DFT results

thulium hydride (TmH3) in P6_3/mmc, hexagonal, substitutional Sr on the Tm site, 1 in every 6 substituted
functional: HSE
remark: doubtful: the cell isn't fully relaxed
average DOS within approximately ±0.4 eV of the Fermi level: 0.053 states/eV per atom
spin polarization P close to the Fermi level: 5.67 %
total spin magnetic moment of the cell: 9.575 Bohr magnetons
highest spin magnetic moment among all atomic sites: 1.957 Bohr magnetons

lanthanum platinum palladium boride (La2Pt2Pd4B) in I4/mmm, tetragonal, neutral N interstitial, 36-atom cell, chemical potentials of the pure elements
functional: MS-PBEl
remark: doubtful: it includes the strain energy of another functional's geometry
E_f: 0.34 eV

platinum tin niobium sulfide (PtSnNb2S8) in Pm, monoclinic, 2D slab, 1 layer thick
functional: PET-OMAD-S (machine-learned potential)
remark: doubtful: it includes the strain energy of another functional's geometry
ΔE_f: -0.71 eV per atom

Sr3RuSb2O6 in P-3m1
functional: GGA-PBEsol
average DOS within approximately ±0.4 eV of the Fermi level: 0.362 states/eV per atom

scheelite-type ScVO4 in I41/a, (001) surface, 10.6 Å film
functional: HSE
mean NN distance: 1.773 Å
film thickness t from the outermost nuclear positions: 9.786 Å
shortest interatomic distance: 1.675 Å

intermetallic PdPt3In4 in Im-3m, cubic
functional: r²SCAN
ΔE_f: -0.50 eV per atom

LaAuSTe in R-3m, rhombohedral, 2D slab, layer count 2
functional: rVV10
work function φ: 5.05 eV

MnZnFe4O8 in F-43m, neutral O vacancy (next to 3 Fe and 1 Mn), 28-atom cell, from the pure elements
functional: r²SCAN
remark: doubtful
E_f: 3.56 eV

titanium tungsten platinum silicide (TiWPt2Si4) in P4/mmm, tetragonal, neutral missing Pt atom (next to 2 Pt, 8 Si and 4 W), 32-atom supercell
functional: HSE
average DOS within approximately ±0.4 eV of the Fermi level: 0.403 states/eV per atom

iridium nickel antimonide (IrNi2Sb6) in P-31m, trigonal, (11-20) face, 9.9 Å thick
functional: r²SCAN
remark: doubtful
average DOS within approximately ±0.2 eV of the Fermi level: 0.463 states/eV per atom

intermetallic ScNiSn in F-43m, cubic, substitutional Pt on the Ni site, 1 in every 8 substituted
functional: r²SCAN
average DOS within approximately ±0.4 eV of the Fermi level: 0.852 states/eV per atom

(11-20)-oriented ZnGaAsS surface in R3m, rhombohedral, 13.7 Å thick
functional: GGA-PBEsol
ionization energy: 5.29 eV

Ti2SbTe2 in R-3m
functional: r2SCAN+D3(BJ)
average DOS within approximately ±0.2 eV of the Fermi level: 0.604 states/eV per atom

Sc6SiGe2Br6 in C2/m, monoclinic
functional: PET-OMat-S (machine-learned potential)
remark: doubtful: it includes the strain energy of another functional's geometry
formation energy referenced to the R-3m phases of Sc2GeBr2 and Sc2SiBr2: -0.180 meV per atom

intermetallic MoRuAl4 in Cmmm, orthorhombic
functional: GGA-PBEsol
bulk modulus: 158 GPa

(11-20)-oriented intermetallic BaMgPdAl surface in R3m, rhombohedral, 11.2 Å thick
functional: GGA-PBEsol
E_surf: 0.79 J m-2

FePd2Ni7 in P2/m, In substituting for Pd, 1 in 6
functional: r²SCAN
unit cell dimension a: 6.241 Å
b-axis lattice constant: 2.594 Å
unit-cell edge length c: 7.524 Å
average distance from the dopant site to its 12 nearest neighbors: 2.639 Å
volumetric strain based on volume per atom: 1.038 %

intermetallic Pt4PdNi5 in P4/mmm, tetragonal
functional: r²SCAN
ΔE_f: -0.10 eV per atom

(001)-oriented IrSbTe surface in P2_13, cubic, 12.8 Å thick
functional: HSE
ionization energy: 5.14 eV

copper titanium telluride (Cu4TiTe4) in I-42m, tetragonal
functional: PET-OMat-S (machine-learned potential)
C44: 28.35 GPa
ν_VRH: 0.298
longitudinal wave speed c_L in a polycrystal: 3.693 km s⁻¹
transverse elastic wave velocity in the polycrystal: 1.982 km s⁻¹
θ_D from elastic constants: 227.9 K

tetragonal Pt3Al in P4/mbm, tetragonal, substitutional Li on the Al site, 1 in every 8 substituted
functional: GGA-PBEsol
average DOS within approximately ±0.4 eV of the Fermi level: 0.587 states/eV per atom

Ti2AlC MAX phase in P63/mmc, Sb substituting for Al, 1 in 8
functional: HSE
average DOS within approximately ±0.4 eV of the Fermi level: 0.268 states/eV per atom

(11-20)-oriented Ca2AuO2Br surface in R-3m, rhombohedral, 7.5 Å thick
functional: GGA-PBEsol
E_surf: 0.70 J m-2

MgGaAlS3Se in P1, triclinic
functional: LAK
directionally averaged hole effective mass (harmonic mean): 1.384 m0